A15 SnV3 (Pm-3n, no. 223); LDA (VWN); density of states within about 0.2 eV of the Fermi energy: 1.482 states/eV per atom
PdTe2 (palladium ditelluride) (P-3m1, no. 164), at p = 2 GPa; WC+SOC; density of states within about 0.2 eV of the Fermi energy: 0.490 states/eV per atom; avg. Fermi velocity vF: 6.611 10⁵ m/s
B2 WMo (Pm-3m); DFT-PBE; density of states within about 0.2 eV of the Fermi energy: 0.524 states/eV per atom; avg. Fermi velocity vF: 6.204 10⁵ m/s; VRH shear modulus G: 135.0 GPa; Hill Young's modulus EH: 349.2 GPa; C11: 491.7 GPa; C12: 177.9 GPa
Li2CuAs (P63/mmc), on the lattice of Li2CuP; DFT (LDA); density of states within about 0.2 eV of the Fermi energy: 0.087 states/eV per atom
fcc barium metal; revPBE; density of states within about 0.2 eV of the Fermi energy: 1.234 states/eV per atom; avg. Fermi velocity vF: 4.421 10⁵ m/s
hexagonal WC (P-6m2); DFT (LDA); density of states within about 0.2 eV of the Fermi energy: 0.147 states/eV per atom
Ni2ZrSi2 (I4/mmm); DFT (LDA); density of states within about 0.2 eV of the Fermi energy: 0.566 states/eV per atom
LaNi2B2C (lanthanum nickel borocarbide) (I4/mmm, no. 139); DFT-PBEsol; density of states within about 0.2 eV of the Fermi energy: 0.374 states/eV per atom; Drude plasma energy ħω_p averaged over directions: 4.679 eV; unscreened plasma energy in the basal plane: 5.006 eV; c-axis Drude plasma frequency: 3.942 eV; orientation-averaged ρλ product: 11.70 10⁻¹⁶ Ω m²; basal-plane ρλ: 9.877 10⁻¹⁶ Ω m²
GaIn2 intermetallic (Fm-3m, no. 225); DFT-PBEsol; density of states within about 0.2 eV of the Fermi energy: 0.518 states/eV per atom; Drude plasma energy ħω_p averaged over directions: 8.606 eV; orientation-averaged ρλ product: 8.303 10⁻¹⁶ Ω m²
BGe2Sc2 (I4/mmm, no. 139); DFT-PBEsol; density of states within about 0.2 eV of the Fermi energy: 0.568 states/eV per atom
NaTl-type LiZn, shear strain of +5.4% between the [001] and [110] directions; DFT-r2SCAN; density of states within about 0.2 eV of the Fermi energy: 0.293 states/eV per atom; avg. Fermi velocity vF: 10.55 10⁵ m/s; Drude plasma energy ħω_p averaged over directions: 8.110 eV; orientation-averaged ρλ product: 8.404 10⁻¹⁶ Ω m²; E(ε) − E(0): 5.929 meV/atom; shear stress τ: 2.637 GPa
YC6 (yttrium carbide) (Pm-3m, no. 221), lattice fixed to that of YB6; DFT-PBEsol; density of states within about 0.2 eV of the Fermi energy: 0.302 states/eV per atom
NbWCo6 intermetallic (P-6m2, no. 187); DFT-PBE; density of states within about 0.2 eV of the Fermi energy: 1.033 states/eV per atom
HfN (P63/mmc), on the lattice of NbN; DFT-PBE; density of states within about 0.2 eV of the Fermi energy: 0.311 states/eV per atom
L12 ZrIr3 (Pm-3m); optB88-vdW; density of states within about 0.2 eV of the Fermi energy: 0.724 states/eV per atom; avg. Fermi velocity vF: 5.013 10⁵ m/s
TiRu2Al intermetallic (P4/mmm, no. 123); DFT-PBE; density of states within about 0.2 eV of the Fermi energy: 0.622 states/eV per atom; avg. Fermi velocity vF: 4.065 10⁵ m/s